Simulation summary

C2N2S (Pbca) by HSE06+D3(BJ) => calculated bandgap 4.93 eV
RhCuF6 (C2/m), C2/m order with 33% unlike pairs by r2SCAN+rVV10 => magnetic moment 0.25 μ_B/atom
B11 AuTi (P4/nmm, No. 129), +2% biaxial strain in the (001) plane by HSE06 => N(E) within ~0.2 eV of E_F 0.412 states/eV per atom, mean Fermi velocity ⟨v_F⟩ 5.559 10⁵ m/s
CdSr2H6 (P-3m1, No. 164), on the lattice of Sr2MgH6 by r2SCAN => average electron effective mass 0.35 m0
Pt4SnS10 (C2/m, No. 12), at 3 GPa by HSE06+D3(BJ) => calculated bandgap 0.95 eV
Ba2SrIn3Sn3H3 (R3) by PBEsol => formation energy per atom -0.48 eV atom⁻¹
Ba4RhP (C2/m), -1.6% biaxial strain in the (001) plane by MACE-MPA-0 (machine-learned potential) => strain-induced change in total energy 1.231 meV atom⁻¹, mean in-plane stress (negative in compression) -0.253 GPa
Cu3IrTa4 (Pmmm, No. 47), +1.5% uniaxial strain along [010] by PBEsol => N(E) within ~0.2 eV of E_F 0.728 states/eV per atom, strain-induced change in total energy 1.019 meV atom⁻¹, stress along the uniaxial loading direction (positive for tension) 1.622 GPa